Calculated properties

CaYPd8B2 in P-31m, neutral B-on-Pd antisite (13-fold site), 36-atom cell | PBEsol | DOS within ~0.4 eV of EF: 0.343 states/eV per atom
Hf2Pt2Se3Te5 in P1, substitutional iron on the platinum site (FePt) (site 2 of 2), 1 in 4 | SOGGA | DOS within ~0.4 eV of EF: 0.362 states/eV per atom | degree of spin polarisation around EF: -26.04 % | net μ_spin per cell: 1.477 μB | highest spin moment of any atom: 1.621 μB
TiP in I41md | SOGGA | DOS within ~0.4 eV of EF: 0.859 states/eV per atom | degree of spin polarisation around EF: -3.73 % | highest spin moment of any atom: 0.251 μB
A15 V3Ge in Pm-3n | HSE06 | DOS within ~0.4 eV of EF: 0.922 states/eV per atom
HfNbNi2Si4 in P4mm | PBEsol | DOS within ~0.4 eV of EF: 0.591 states/eV per atom
ZrCu2Ga in P63/mmc, substitutional niobium on the zirconium site (NbZr), 1 in 8 | r²SCAN | DOS within ~0.4 eV of EF: 0.395 states/eV per atom
Ta3Ru in Fm-3m, neutral tantalum monovacancy (VTa) (next to 4 Ru and 4 Ta), 32-atom cell | HSE06 | DOS within ~0.4 eV of EF: 0.609 states/eV per atom
TaMoRuPt in Pmmm | HSE06 | DOS within ~0.4 eV of EF: 0.570 states/eV per atom